Calculated properties

Crystal  Space group  Functional  Remark  E_mix (ref. SnS2 and SnSe2, both Fd-3m) [meV atom⁻¹]
Sn2SeS3  R-3m  SCAN  doubtful: it includes the strain energy of another functional's geometry  2.931